Computed values

[r²SCAN] BaSr2Al6 [P6/mmm]: volume-normalized absorption cross section of a small nanosphere in water (400–700 nm) = 15 μm²/μm³, volume-normalized absorption cross section of a small nanosphere in water (700–1350 nm) = 7.2 μm²/μm³